First-principles data

ScAg2Zn (P4mm), (110) surface, 4.7 Å film by N12 → work function φ 3.50 eV
Ta2Co3Au2 (R-3m), (0001) facet, film thickness 13.3 Å by PBEsol+SOC (remark: doubtful: it includes the strain energy of another functional's geometry) → surface formation energy 1.51 J/m2
HfZrSe2Te2 (Pm), 2D sheet, 2-layer stack by rVV10 (remark: doubtful) → work function φ 5.06 eV
Gd2Mo3O12 (P-421m), point defect Ta_Mo (site 1 of 2), on 1 of 6 sublattice sites by r²SCAN → total spin magnetic moment of the cell 29 μB, highest spin magnetic moment among all atomic sites 6.748 μB
K2H2MnOF5 (P21/m), point defect S_O, on 1 of 4 sublattice sites by mBEEF (remark: not the ground state; doubtful: it includes the strain energy of another functional's geometry) → substitutional energy 3.08 eV
Hf2Rh2In (P4/mbm), (100) facet, film thickness 3.8 Å by PBEsol → surface formation energy 1.95 J/m2
Ta3Cr, (110) slab, about 9 Å thick, with tungsten in place of the outermost chromium by optPBE-vdW → density of states within about 0.2 eV of the Fermi energy 0.962 states/eV per atom
WSi4C5 (R3m), point defect Ga_Si (site 4 of 4), on 1 of 16 sublattice sites by r2SCAN+SOC (remark: doubtful: the cells may differ in a second way, such as a distortion that only some of them made, so their differences needn't come from the stated change) → density of states within about 0.4 eV of the Fermi energy 0.191 states/eV per atom
CaBi2O6 (P-31m), neutral Bi vacancy, 27-atom cell, from the pure elements by MS-B86bl (remark: doubtful: it includes the strain energy of another functional's geometry) → energy of formation 6.16 eV
HfVSn2O8 (Immm) by PBEsol → polycrystalline longitudinal elastic wave velocity vl 6.860 km/s, shear sound speed (polycrystalline) 3.623 km/s, θD from elastic constants 531.5 K
YIn3Te4 (R-3m), neutral point defect In_i, 32-atom simulation cell by PBEsol → density of states within about 0.4 eV of the Fermi energy 0.343 states/eV per atom
Zr2InAl (I-4m2), (100) surface, 4.1 Å film by HSE12s → work function φ 3.73 eV